DFT (r2SCAN) gives Li2MnSnS4 in Pc (at 300 K) a cubic force at classical thermal amplitudes (% of harmonic) of 22, a 100 × τ_4ph⁻¹/τ_total⁻¹ for heat-carrying modes of 12 and a coherences' conductivity κC as a percentage of total lattice thermal conductivity of 2.
DFT (r2SCAN) predicts that ZnGeAsP in I212121 (at 300 K) has a cubic force at classical thermal amplitudes (% of harmonic) of 16, a 100 × τ_4ph⁻¹/τ_total⁻¹ for heat-carrying modes of 8 and a coherences' conductivity κC as a percentage of total lattice thermal conductivity of 0.00.
r2SCAN+U gives NiSeO3 in Pnma (at 300 K) a cubic force at classical thermal amplitudes (% of harmonic) of 14, a 100 × τ_4ph⁻¹/τ_total⁻¹ for heat-carrying modes of 4 and a coherences' conductivity κC as a percentage of total lattice thermal conductivity of 6.
DFT (r2SCAN) predicts that Sn₂Rh in No. 64 (at 600 K) has a cubic force at classical thermal amplitudes (% of harmonic) of 28, a 100 × τ_4ph⁻¹/τ_total⁻¹ for heat-carrying modes of 11 and a coherences' conductivity κC as a percentage of total lattice thermal conductivity of 14.
r2SCAN+rVV10 gives Ba2Ag2AsP in P-6m2 (at 600 K) a cubic force at classical thermal amplitudes (% of harmonic) of 29, a 100 × τ_4ph⁻¹/τ_total⁻¹ for heat-carrying modes of 18 and a coherences' conductivity κC as a percentage of total lattice thermal conductivity of 9.
DFT (r2SCAN) gives CaSiP₂ in No. 92 (at 600 K) a cubic force at classical thermal amplitudes (% of harmonic) of 24, a 100 × τ_4ph⁻¹/τ_total⁻¹ for heat-carrying modes of 12 and a coherences' conductivity κC as a percentage of total lattice thermal conductivity of 38.
DFT (r2SCAN) predicts that aragonite-type NdBO₃ (at 600 K) has a cubic force at classical thermal amplitudes (% of harmonic) of 19, a 100 × τ_4ph⁻¹/τ_total⁻¹ for heat-carrying modes of 14 and a coherences' conductivity κC as a percentage of total lattice thermal conductivity of 23.
r2SCAN+rVV10 predicts that Bi₂Na₂KRb₃ in No. 156 (at 300 K) has a cubic force at classical thermal amplitudes (% of harmonic) of 24, a 100 × τ_4ph⁻¹/τ_total⁻¹ for heat-carrying modes of 12 and a coherences' conductivity κC as a percentage of total lattice thermal conductivity of 7.
DFT (r2SCAN) predicts that Sc₄SbN₃ in No. 194 (at 300 K) has a cubic force at classical thermal amplitudes (% of harmonic) of 13, a 100 × τ_4ph⁻¹/τ_total⁻¹ for heat-carrying modes of 3 and a coherences' conductivity κC as a percentage of total lattice thermal conductivity of 2.
DFT (r2SCAN) predicts that CoNbGe in No. 216 (at 600 K) has a cubic force at classical thermal amplitudes (% of harmonic) of 15, a 100 × τ_4ph⁻¹/τ_total⁻¹ for heat-carrying modes of 10 and a coherences' conductivity κC as a percentage of total lattice thermal conductivity of 1.
r2SCAN+rVV10 gives In3AsP2 in Cc (at 300 K) a cubic force at classical thermal amplitudes (% of harmonic) of 18 and a 100 × τ_4ph⁻¹/τ_total⁻¹ for heat-carrying modes of 28.
r2SCAN+rVV10 predicts that MnSr₃As₃ in No. 62 (at 600 K) has a cubic force at classical thermal amplitudes (% of harmonic) of 29, a 100 × τ_4ph⁻¹/τ_total⁻¹ for heat-carrying modes of 14 and a coherences' conductivity κC as a percentage of total lattice thermal conductivity of 26.